Simulation summary

Crystal; Space group; Functional; Formation energy per atom [eV atom⁻¹]
BaPbF4; P4/mmm; SG4; -3.0
ZrAgZn2; Fm-3m; HSE; -0.2